First-principles data

| crystal | symmetry | case | functional | average DOS within approximately ±0.2 eV of the Fermi level [states/eV per atom] |
|---|---|---|---|---|
| (100)-oriented YRu2Ge2 surface | I4/mmm, no. 139 | 4.2 Å thick film | BEEF-vdW | 1.039 |